Calculated properties

C11b WSi2 with Cu substituted on W sites at the (103)[010] symmetric tilt grain boundary, W-site substitution in the boundary plane, coverage one solute per 1.00 nm²; DFT-r2SCAN (remark: not checked against measurements); segregation energy from a substitutional site in bulk WSi2 (negative if bound) 0.14 eV